Calculated properties

[ωB97X-D3(BJ)] gaseous Nb(OMe)3, name: trimethoxoniobium: Hirshfeld charge on the Nb atom = 0.52 e, Hirshfeld charge on each methoxo ligand = -0.17 e
[ωB97X-D3(BJ)] gaseous NbCl5(NH3)⁻, doublet, anion of: amminepentachloroniobium: Hirshfeld charge on the Nb atom = 0.54 e, least positive Hirshfeld charge on one Cl atom = -0.37 e, most positive Hirshfeld charge on one Cl atom = -0.27 e, Hirshfeld charge on the ammine ligand = 0.17 e, Hirshfeld spin population on the Nb atom = 0.81, lowest Hirshfeld spin population on one Cl atom = 0.02